Simulation summary

CaAgCuCl4 (Pnma) was studied in r²SCAN, where its ρ_calc equals 3.36 g/cc, its decomposition energy ΔEd (compound minus competing phases) equals 49 meV/atom and its cohesive energy per atom equals 3.49 eV/atom.
Within r²SCAN, cubic CuScCr4S8 (F-43m) is found to have a ρ_calc of 3.69 g/cc, a decomposition energy ΔEd (compound minus competing phases) of 20 meV/atom and a cohesive energy per atom of 4.41 eV/atom.
tetragonal Co2B (I4/mcm) was studied in r²SCAN, where its ρ_calc equals 8.28 g/cc, its decomposition energy ΔEd (compound minus competing phases) equals 9 meV/atom, its cohesive energy per atom equals 5.40 eV/atom and its N(EF) equals 0.41 per eV per atom. In experiments on it, the density is 8.05 g/cm³ (tetragonal).
Within r²SCAN, cubic Cs3AgO (Pm-3m) is found to have a ρ_calc of 4.31 g/cc, a decomposition energy ΔEd (compound minus competing phases) of 108 meV/atom and a cohesive energy per atom of 2.15 eV/atom.
Ti3Te7 (C2/m) was studied in r2SCAN+rVV10, where its ρ_calc equals 6.09 g/cc, its decomposition energy ΔEd (compound minus competing phases) equals 24 meV/atom, its cohesive energy per atom equals 3.95 eV/atom and its N(EF) equals 0.35 per eV per atom.
YCoSi2 (Immm) was studied in r²SCAN, where its ρ_calc equals 5.27 g/cc, its decomposition energy ΔEd (compound minus competing phases) equals 74 meV/atom, its cohesive energy per atom equals 5.22 eV/atom and its N(EF) equals 0.33 per eV per atom.
Within r2SCAN+rVV10, orthorhombic RePdP2 (Pnma) is found to have a ρ_calc of 9.45 g/cc, a decomposition energy ΔEd (compound minus competing phases) of 52 meV/atom, a cohesive energy per atom of 5.30 eV/atom and a N(EF) of 0.34 per eV per atom.
Within r2SCAN+U, monoclinic Cu2FeCrO4 (P2/m) is found to have a ρ_calc of 5.54 g/cc.
CaMn2GeN4 (P21/c) was studied in r²SCAN, where its ρ_calc equals 4.98 g/cc, its decomposition energy ΔEd (compound minus competing phases) equals 49 meV/atom, its cohesive energy per atom equals 4.60 eV/atom and its N(EF) equals 0.09 per eV per atom.
cubic ScNb2Pd (F-43m) was studied in r²SCAN, where its ρ_calc equals 7.96 g/cc, its decomposition energy ΔEd (compound minus competing phases) equals 349 meV/atom, its cohesive energy per atom equals 5.35 eV/atom and its N(EF) equals 0.96 per eV per atom.
Within r²SCAN, monoclinic GeNbO4 (C2/m) is found to have a ρ_calc of 6.04 g/cc, a decomposition energy ΔEd (compound minus competing phases) of 59 meV/atom and a cohesive energy per atom of 5.92 eV/atom.
Within r²SCAN, hexagonal Mo3GaC2 (P-6m2) is found to have a ρ_calc of 8.72 g/cc, a decomposition energy ΔEd (compound minus competing phases) of 75 meV/atom, a cohesive energy per atom of 5.92 eV/atom and a N(EF) of 0.40 per eV per atom.